formula; space group; case; method; atomic volume [Å³ per atom]
ordered Ba₀.₅Sr₀.₅NbO₃; P4/mmm, No. 123; at 20 GPa; SevenNet-0 (machine-learned potential); 12.7
ordered Ti₂In₀.₅Al₀.₅O; P-6m2, No. 187; +1.6% biaxial strain in the (10-10) plane; CHGNet 0.3.0 (machine-learned potential); 14.3
SnGe3; C2/m; -; GGA-PBE; 26.8
Na₂HCl; R-3m, No. 166; -; PBEsol+D3(BJ); 17.2
LiAgNb₂O₆; R3, No. 146; -; GGA-PBE; 12.7
TiNiCuLi; P4mm, No. 99; -; GGA-PBE; 13.6
ZnMn₂Se₄; Fd-3m, No. 227; +1% uniaxial strain along [001]; GGA-PBEsol; 20.5
ScGaAl₂O₆; R3, No. 146; -; MACE-MPA-0 (machine-learned potential); 9.7